DFT results

- gaseous ScPhCl2⁻, doublet, rearranged, anion of: dichloro(phenyl)scandium: ωB97X-D3(BJ) Hirshfeld charge on Sc 0.26 e, Hirshfeld charge per Cl atom -0.40 e, spin population (Hirshfeld) of the scandium atom 0.93, Hirshfeld spin population on each Cl atom 0.02
- P21/c monoclinic phase of Hf0.5Zr0.5O2 with Y dopants on 9.38% of cation sites and V co-dopants on 9.38%, no applied stress, one SQS realization with cell contents Hf13Zr13Y3V3O64: DFT-PBEsol (remark: not checked against measurements) computed E_g (counting any defect levels) 1.95 eV
- outward hopping of H atoms at the Al-terminated (001) facet of θ-CuAl2, 1.4 hydrogen atoms per square nanometer, reaching the best surface site from the best buried site no deeper than 2.15 Å: BEEF-vdW on rescaled rev-vdW-DF2 geometries (remark: not checked against measurements) overall activation barrier E_a (not ZPE-corrected) 0.36 eV
- CH3 on NbSi2(10-12) with Si termination and an C precoverage of 9.8 per nm², in-plane cell area 1.53 nm²: rev-vdW-DF2 (remark: the surface itself rearranges; the layer rearranges into a lower form than its reference; the layer has a lower arrangement that the search missed; the search may have missed a lower arrangement of the layer; may include a further rebuilding of the surface; the layer is metastable) d(C_ads–Si_surf), shortest 1.88 Å, C–H bond length in the adsorbate 1.10 Å
- hydroxylated anatase TiO2(001) at a terminal OH coverage of 4.7 nm⁻², surface Ti atom (bonded to 5 O, and to F of the adsorbate; 1.6 Å below the adsorbate-free surface's top heavy atom; one of 2 alike) beside intact adsorbed ClF3, 0.78 nm⁻² coverage: r²SCAN on r²SCAN+rVV10 geometries (remark: the real surface's full reconstruction is left out; partly dissociated, with a bond stretched by over 18%) Bader effective charge of titanium in the ground state 2.34 e, net Bader charge of the core-ionized titanium atom, core-hole charge included 2.14 e
- Si vacancy near the SiO2/relaxed Si0.5Ge0.5(001) interface, 1.8 Å into the Si0.5Ge0.5 from interface 2, at a site bonded to 1 Ge + 1 O + 2 Si, Fermi level at the VBM of Si0.5Ge0.5, against Si: hybrid DFT (HSE06) (remark: one site in one model; not checked against measurements) formation energy for a defect charge of -2 3.70 eV
- SiH3(NMe2) adsorbed on GaAs(110), with one OH on each top Ga and one H on each top As, undissociated, 0.74 molecules/nm²: HSE06-D3//r²SCAN+rVV10 (remark: not checked against measurements; the surface is metastable, as it has a lower form; a bond of the surface opens) energy of adsorption, negative when adsorption is favorable -0.72 eV
- β-Ga2O3 (C2/m), F on O's site next to Fe on Ga's site, in its lowest form at each charge: DFT (r2SCAN) (remark: not checked against measurements) (+/0) charge transition level above the VBM 2.47 eV, linear pressure coefficient of ε(+1/0) − E_VBM 14 meV/GPa, shift per unit pressure of the (+1/0) trap depth measured from the conduction band edge, E_C − E_T 31 meV/GPa